First-principles data

Crystal, Space group, System, Functional, Remark, Log10 of the permeability in atoms/(m s) (100 °C), Log10 of the permeability in atoms/(m s) (400 °C), Log10 of the permeability in atoms/(m s) (800 °C)
hexagonal Ti₂AlC, "P6₃/mmc, no. 194", "interstitial Ar (Arᵢ) diffusion, on the way Ar takes a site of Al and pushes that atom out, in the fastest direction, within the (001) plane, under 1 bar of Ar, as if the solution stayed dilute and no compound formed", PBEsol + harmonic transition-state theory on rescaled r2SCAN geometries and vibrations, "not checked against measurements; one hop wasn't confirmed by a DFT saddle, so a barrier may be higher; a lower path may have been missed", -68.3, -31.0, -13.6